Calculated properties

When a C atom (bonded to 1 N at 1.52 Å and 3 Si at 1.96 to 1.98 Å; bonded to the added N; 1.3 Å into the 4H-SiC from the interface at the Si face (0001) of 4H-SiC) at a C dangling bond (backed by three C, a C on a Si site of the top layer) with N in place of the C (charge +1; spin moment 1 μB; 1.1 Å into the 4H-SiC from the interface at the Si face (0001) of 4H-SiC) in a stack of SiO₂ on 4H-SiC(0001) and (000-1) (model 4) is calculated with HSE06 ΔSCF (remark: atoms' shifts narrowly missed their lab check; one small model of the interface; the mean of any spin-split line), the C 1s core-level shift relative to the same atom in the defect-free structure is 1.61 eV.

When interstitial C at the hcp Ru (12 -10 -2 3)/(-4 -6 10 13) asymmetric 53° boundary (stability rank 64 (of 123 sites, from the most stable down) by ML interatomic potential, 0.77 solute atoms per nm² of area) is calculated with PBEsol + Landauer transport (remark: the same calculation in r2SCAN missed its lab check on pure metals' clean boundaries), the RA_doped − RA_clean is 0.020 fΩ m², the specific resistance is 0.807 fΩ m², the mean electron reflection probability for incidence from the (12 -10 -2 3) grain is 52.5 %, the mean electron reflection probability for incidence from the (-4 -6 10 13) grain is 59.6 % and the Landauer–Büttiker conductance per unit area is 0.6941 ×10¹⁵ S/m².

We ran r2SCAN ΔSCF on an In atom (with a share of the trapped electrons; neighbours O at 2.13, 2.15, 2.24, 2.31 and 2.52 Å; nearest metal In at 2.87 Å; 5.05 Å from the defect) at interstitial H (charge -1; as a hydroxyl; nearest metals Ga at 2.4 Å, Ga at 2.4 Å, Zn at 2.6 Å, Zn at 3.1 Å and Zn at 3.1 Å) in amorphous InGaZnO4 (remark: not checked against measurements; a learned potential made the glass; metals trap two of the electrons, and in HSE06 such forms are almost never as stable as charge +1; includes a lasting rearrangement of the glass; without the cell's charged background, about 0.2 eV higher per unit of positive charge) and found that its In 3d core-level binding energy shift relative to the In average in the defect-free film is -0.18 eV.

When the reaction BH3(g) → BH2* + H* (dissociative adsorption) at two neighbouring atoms of a step's edge (bare Si and bare Si) on otherwise H-passivated Si(001)-2×1 surface with non-rebonded SB steps (in-plane supercell area 4.73 nm²) is calculated with r2SCAN+rVV10, the zero-point correction to E_ads before reaction is 0.07 eV and the zero-point correction to ΔE_rxn, from the separated reactants to the product is 0.07 eV.

When a-Ga₂O₃ with interstitial F (Fermi energy at EC, chemical potential set by ½F₂) is calculated with HSE06 (relaxed in HSE06) (remark: a learned potential made the glass; not checked against measurements), the σ(E_f) over sites, q = -1 is 0.25 eV.

We ran RPBE-D3//r2SCAN+rVV10 on thiophene adsorbed on α-cristobalite SiO2(101) with 4.9 single silanols per nm² (coverage 0.61 per nm², intact) (remark: the same calculation in r2SCAN+rVV10 missed its lab check) and found that its E_ads (negative for stable adsorption) is -0.49 eV.

When the aqueous conversion of [LaCl(H2O)7]²⁺ (square antiprismatic, singlet) to [LaCl(H2O)8]²⁺ (tricapped trigonal prismatic, singlet) (any H2O consumed or released counted as liquid water) is calculated with ωB97M-V/SMD//B3LYP-D4 with no outer waters (remark: not checked against measurements), the standard free energy change ΔG° at 25 °C is 1.7 kJ/mol.

When an O atom (bonded to 2 In and 2 Ga; to 2 In and 1 Ga without the defect; 3.24 Å from the defect) at an O vacancy holding one H (charge -1; as H on metal; the missing O was bonded to 2 In and 1 Ga; nearest metals In at 1.9 Å, In at 2.1 Å, Ga at 2.9 Å, In at 3.1 Å and Ga at 3.2 Å) in a-InGaZnO (In:Ga:Zn = 4:2:3) is calculated with r2SCAN meta-GGA (remark: not checked against measurements; a learned potential made the glass; it may ionize in a larger cell; metals trap two of the electrons, and in HSE06 such forms are almost never as stable as charge +1; includes a lasting rearrangement of the glass; without the cell's charged background, about 0.2 eV higher per unit of positive charge; with the core hole its sign may differ), the O 1s BE shift (initial state only) vs. mean O BE of the defect-free film is 0.34 eV and the ΔEB(O 1s, initial state) with respect to the same site in the defect-free cell is 0.04 eV.

We ran HSE06 hybrid DFT on a complex of a H interstitial and a Si-for-In substitution (Hᵢ–Si_In) in cubic indium sesquioxide (minimum-energy configuration at every charge state) (remark: not checked against measurements) and found that its ΔV_rel (q = +2, EF = EV) is -4.3 Å^3, its defect relaxation volume in charge state +2 at EF = E_CBM is 7.5 Å^3, its lower bound over defect orientations of the formation energy change per unit tensile biaxial strain in the (001) plane, charge +2, Fermi level at VBM is -5 meV/%, its (dE_f/dε_∥)_max over orientations, (001) biaxial strain, tension positive, q = +2, EF = E_VBM is 77 meV/%, its strain derivative of the defect formation energy for uniaxial stress along [110] (tensile strain positive), charge state +2, EF at the VBM, minimum over defect orientations is -31 meV/% and its strain coefficient of the formation energy (tension positive) for uniaxial loading along [110] with free lateral relaxation, most positive over orientations, charge +2, Fermi level at EV is 46 meV/%.

We ran r2SCAN+rVV10 on the reaction MoCl5 → MoCl4* + Cl* at a full inhibitor layer of 1-hexyne (bound by BuCCH → C6H9* + ½ H2; 5.4 per nm²), less one molecule per cell, on clean W(110) surface (in-plane cell area 1.48 nm²) (remark: not checked against measurements; other bonds change too; the inhibitors move aside, over an unknown barrier) and found that its reaction energy before product desorption, relative to the separated reactants is -1.02 eV.

We ran r2SCAN ΔSCF on r2SCAN+rVV10 geometries on a surface Mo atom (bonded to 2 O, H and 10 Mo; 1.1 Å below the adsorbate-free surface's top heavy atom) beside reacted HF (split into F (on Mo) and H (on Mo)) on O-covered Mo(110) (0.50 ML, threefold sites, 2×1) (surface coverage 0.89 nm⁻²) (remark: its lab check passed, but had no case like this; other products may be lower) and found that its Fermi-referenced Mo 3d5/2 XPS binding energy calibrated to a single measured peak is 228.33 eV, its Mo 3d5/2 relative binding energy (substrate line set to zero) is 0.44 eV, its Mo 3d5/2 core-level shift excluding final-state screening, relative to the same line of the substrate is 0.53 eV and its core-hole screening contribution to the Mo 3d5/2 BE shift relative to the substrate signal is -0.09 eV.

When *CH₂NH → *CH₂N + *H on the Al/Ir-terminated IrAl(110) facet is calculated with harmonic transition-state theory on RPBE//rev-vdW-DF2, the 200 °C forward rate constant, log10(k/s⁻¹) is 3.1, the 300 °C forward rate constant, log10(k/s⁻¹) is 4.9, the 400 °C forward rate constant, log10(k/s⁻¹) is 6.3, the 300 °C reverse rate constant per site at unit coverages, log10(k/s⁻¹) is 0.8 and the log10 of the reaction probability per incident gas molecule at 300 °C is -6.5.

When rupture of the silicon–oxygen bond of the low-k organosilicate model compound Si(CH₃)₃-OSiH₃ by HCl in an aqueous medium (3 additional explicit water molecules, 1 M preassociated etchant, direct pathway without adduct formation) is calculated with r2SCAN-D4/SMD//B3LYP-D4 (remark: this method missed its lab check), the free energy of activation ΔG_act (25 °C, max. rise from reactants or any prior minimum) is 100.2 kJ/mol and the per-bond log10 TST rate (rate in s⁻¹) for 1 M preassociated etchant at T = 25 °C is -4.8.

When the formation of Al(N(CH₃)₂)3Cl* and NiCl* from Al(N(CH₃)₂)3* and NiCl₂* on the Al/Ni termination of NiAl(110) is calculated with r2SCAN+rVV10//rev-vdW-DF2 (remark: the same calculation in rev-vdW-DF2 missed its lab check; only an estimate, as no saddle converged), the E_act vs. separately adsorbed reactants is 1.08 eV.

We ran r2SCAN+rVV10 on one Zr atom on free-standing pristine monolayer 1T-PtSe2 (at the transition state for passing through) and found that its perpendicular distance from the mid-plane of the sheet is 2.85 Å, its Bader charge of Zr is 1.43 e, its closest Zr–Se distance is 2.52 Å, its closest Zr–Pt distance is 2.91 Å and its energy penalty for distorting the sheet is 0.48 eV.

When a complex of a N vacancy and Si on the N site (V_N–Si_N) in β-trisilicon tetranitride (P6₃/m) (charge -3, spin 1/2, on the N site with 3 Si at a mean 1.74 Å and the N site with 3 Si at a mean 1.74 Å, about C1 symmetry, nucleus: Si with 4 N at 1.69 to 1.75 Å, 5.23 Å from the atom with the most spin) is calculated with HSE06 hybrid DFT (remark: the isotropic part lacks core polarization), the eigenvalue of A(²⁹Si) closest to zero is -48.2 MHz, the ²⁹Si A-tensor principal component of second-largest magnitude is -48.3 MHz and the ²⁹Si HF tensor principal value Aii (largest in magnitude) is -54.8 MHz.

We ran r2SCAN meta-GGA on an In atom (bonded to 6 O; 3.67 Å from the defect) at interstitial H (charge -1; as a hydroxyl; nearest metals Ga at 2.5 Å, In at 2.5 Å, Ga at 2.6 Å, Ga at 3.0 Å and Ga at 3.0 Å) in a-InGaZnO (In:Ga:Zn = 2:3:1) (remark: not checked against measurements; a learned potential made the glass; it may ionize in a larger cell; metals trap two of the electrons, and in HSE06 such forms are almost never as stable as charge +1; without the cell's charged background, about 0.2 eV higher per unit of positive charge; with the core hole its sign may differ) and found that its In 1s BE shift (initial state only) vs. mean In BE of the defect-free film is -0.18 eV and its ΔEB(In 1s, initial state) with respect to the same site in the defect-free cell is -0.01 eV.

We ran r2SCAN meta-GGA on O at an interstitial site in amorphous In-Zn oxide (In:Zn = 5:1 at. ratio) (at a site where it relaxes in charge state 0 to a peroxide ion, with O–In bonds of 2.16 and 2.24 Å on one O and 2.16 and 2.28 Å on the other) (remark: a learned potential made the glass; not checked against measurements, and a related check on crystals missed; the RPA puts such levels lower in energy; one site in one model; includes a lasting rearrangement of the glass) and found that its transition level (0/2-) below Ec is 0.27 eV.

When an In atom (neighbours O at 2.00, 2.05, 2.08 and 2.10 Å; nearest metal Ga at 3.39 Å; 3.41 Å from the defect) at interstitial H (charge 0; as H on metal; nearest metals Zn at 1.7 Å, Ga at 3.0 Å, Zn at 3.4 Å, In at 3.4 Å and In at 3.5 Å) in a-InGaZnO (In:Ga:Zn = 2:1:2) is calculated with HSE06 on r2SCAN geometries (remark: a learned potential made the glass; the structure isn't a minimum in HSE06; this form is never the stable one in HSE06), the integrated s spin density within the atom's PAW sphere is -0.001 electrons, the α minus β p-electron population in the atom's PAW sphere is -0.001 electrons and the nd↑ − nd↓ in the atom's PAW sphere is 0.000 electrons.

We ran binary-encounter-Bethe (BEB) theory on Hartree-Fock orbitals with an ωB97M-V threshold on gaseous AlCl3(CO) (name: carbonyltrichloroaluminium) (remark: not checked against measurements) and found that its rate coefficient for ionization by electron impact (Maxwell–Boltzmann distribution, k_BT_e = 2 eV) is 1.7e-16 m³/s, its rate coefficient for ionization by electron impact (Maxwell–Boltzmann distribution, k_BT_e = 3 eV) is 1.9e-15 m³/s, its rate coefficient for ionization by electron impact (Maxwell–Boltzmann distribution, k_BT_e = 5 eV) is 1.5e-14 m³/s and its rate coefficient for ionization by electron impact (Maxwell–Boltzmann distribution, k_BT_e = 10 eV) is 8.9e-14 m³/s.

When Ni₂NbSn (Fm3̄m) (after r2SCAN structural relaxation) is calculated with PBEsol + Boltzmann transport with a constant relaxation time (remark: the same calculation in r2SCAN missed its lab check on Hall coefficients for a constant mean free path; the lattice has imaginary phonons at 295 K in one or more functionals), the normal Hall coefficient at 295 K (low field, negative for n-type conduction) is -3.04 ×10⁻¹⁰ m³/C.

When an O atom (bonded to 2 Ga and 1 Zn; 3.10 Å from the defect) at an O vacancy (charge +2; the missing O was bonded to 1 Ga and 2 Zn; nearest metals Ga at 2.3 Å, Zn at 2.9 Å, Ga at 2.9 Å, Zn at 2.9 Å and Ga at 3.3 Å) in gallium zinc oxide (amorphous, 5 Ga per 1 Zn) is calculated with LAK on r2SCAN geometries (remark: such values missed their lab check; a learned potential made the glass), the C_Q(¹⁷O) is 6.30 MHz.

When a Cr interstitial (Crᵢ) in alpha-aluminum trifluoride (R3̄c) is calculated with r2SCAN with HSE06 band edges (remark: a lower state may be missing; less sure for a partly filled d or f shell; a charge may not be stable; the host's gap may be too narrow; the guest may have taken a host atom's site), the double acceptor level (-/2-) above Ev is 10.51 eV and the double acceptor level (-/2-) below Ec is 0.00 eV.

When the gas-phase reaction Zn(OiPr)2 → Zn(OH)(OiPr) + propene is calculated with PBE0-D3(BJ) (remark: not checked against measurements), the ΔH‡ (298 K), one step is 245.7 kJ/mol and the ΔS^‡ for one step at 298 K, 1 bar is 14 J/(mol K).